We ran DFT-PBE on In₈N₇As [Cm] (ε_biax = +1% in the (100) plane) and found that its longest distance from As to its first shell of neighbours is 2.592 Å and its strain normal to the (100) plane is -0.743 %.
We ran DFT-PBEsol on Pb₃Sb [Pmmm] and found that its volume is 29.4 Å³ per atom.